Simulation summary

At the MS0 level, Na2MgSnSSe3 (Cm) (remark: doubtful) shows a hole mass (harmonic mean over directions) of 1.222 m_e.
According to PET-OMAD-S (machine-learned potential), Li$_{2}$ZnGeSe$_{4}$ (Pmn2$_{1}$, orthorhombic) has a shear modulus (Hill average) of 14.29 GPa, a Young's modulus (Hill average) of 37.96 GPa, a Poisson's ratio (Hill average) of 0.328, a longitudinal speed of sound in a polycrystal of 3.625 km/s, a transverse speed of sound in a polycrystal of 1.835 km/s and an elastic Debye temperature of 215.8 K.